Calculated properties

crystal & space group & system & theory & result \\
\hline
Y8MgSc18N27 & P-3m1 & - & r2SCANh & volume per atom 12.3 Å³ per atom \\
(221)-oriented Al2CuV surface & P4/mmm & - & DFT-r2SCAN & surface energy σ 1.96 J/m² \\
(201)-oriented Pt7Mn3 surface & C2/m & - & DFT-r2SCAN & surface energy σ 2.03 J/m² \\
(103)-oriented RuCo3Sc4 surface & P4/mmm & - & DFT-r2SCAN & electron work function 3.59 eV \\
MgLi4 & R-3m & - & DFT-r2SCAN & K_0 18 GPa \\
Bi15SbO24 & P1 & - & r2SCANh & magnetization M 0.00 μB/atom \\
S2O5F2 & P-421c & - & DD-RSH-CAM & calculated bandgap difference (lowest direct − fundamental, DD-RSH-CAM) 0.00 eV \\
Ti6CdN4 & Cmcm & - & DFT-PBEsol & heat of formation -1.43 eV per atom \\
Sr2LuBiO6 & P21/c & - & DFT-r2SCAN & mass per unit volume 7.50 g/cm3; energy relative to the most stable decomposition products -55 meV per atom; cohesion energy 5.40 eV per atom \\
Rh2PdTe6 & C2/m & - & r2SCAN+rVV10 & shear modulus 34 GPa; Young's modulus (Y) 89 GPa \\
GaPd3Li4 & Immm & - & DFT-r2SCAN & magnetization M 0.00 μB/atom \\
Be2SnGeP4 & I-4 & - & DFT-HSE06 & heat of formation -0.31 eV per atom \\
(010)-oriented Hf3CSb surface & Cmcm & - & DFT-r2SCAN & surface energy σ 1.40 J/m² \\
MoTe16Se7O56 & Cm & - & HSE06+D3 & volume per atom 15.1 Å³ per atom \\
(110)-oriented ordered Mg0.25Cd0.75Se surface & P-43m & - & HSE06, as a correction to r2SCAN+rVV10 & ionization potential from the HSE06 hybrid functional 6.47 eV; HSE06 electron affinity 4.44 eV \\
ZrNb5C5 & C2/m & - & DFT-r2SCAN & mass per unit volume 7.47 g/cm3; energy relative to the most stable decomposition products 49 meV per atom; cohesion energy 7.61 eV per atom; DOS at the Fermi level 0.33 per eV per atom \\
WV7Sr16O32 & P-1 & - & r2SCAN+U & mass per unit volume 5.44 g/cm3; energy relative to the most stable decomposition products -11 meV per atom; DOS at the Fermi level 0.06 per eV per atom \\
W2Ca2SrBa3O12 & P1 & - & DFT-r2SCAN & heat of formation -3.06 eV per atom \\
Al2Cu2Te3Se & C2 & - & DFT-HSE06 & calculated E_g 2.05 eV \\
Pt2Ag3 & R-3m & (0001) surface, sites: 1 & RPA, on RPBE's structures & oxygen adsorption energy in the random phase approximation 2.24 eV; E_ads^RPA(CO) 0.01 eV; RPA adsorption energy of O relative to that of CO 2.23 eV \\
Ti2MoCu & P4/mmm & - & DFT-r2SCAN & K_0 152 GPa \\
alumotantite (TaAlO4) & - & neutral O vacancy & r2SCAN with the RPA's correction & RPA-corrected oxygen vacancy formation energy 7.07 eV \\
ordered Hf0.5Zr0.5 & P-6m2 & - & DFT-r2SCAN & volume per atom 22.9 Å³ per atom \\
InS & P63/mmc & - & an optimally tuned hybrid (PBE-based, with a spin-orbit correction) & calculated energy difference ΔE_g between the smallest direct and fundamental band gaps using the optimally tuned (OT) hybrid 0.00 eV \\
Mn3Fe2Ge3 & P63/mcm & (10-12) surface & DFT-r2SCAN & electron work function 4.45 eV \\
In3CrO6 & R-3 & - & r2SCAN+U+rVV10 & volume per atom 12.1 Å³ per atom \\
AlZnPS & Pmn21 & - & r2SCAN+rVV10 & shear modulus 43 GPa; Young's modulus (Y) 110 GPa \\
(100)-oriented GaTi3C4 surface & Pm-3m & - & DFT-r2SCAN & surface energy σ 1.47 J/m² \\
(110)-oriented AlSb surface & - & - & the study of adsorption in HSE06+D4 (starting from r2SCAN's structures) & adsorption energy of hydrogen from HSE06 with the D4 dispersion correction 0.48 eV \\
alpha-Zr & - & - & DFT-PBEsol & magnetization M 0.00 μB/atom \\
(213)-oriented AlCuTi surface & Amm2 & - & DFT-r2SCAN & surface energy σ 1.95 J/m² \\
LaSbO4 & P21/c & - & a fit to the RPA's screening (on r2SCAN's bands) & screening wavenumber 1.40 Å⁻¹ \\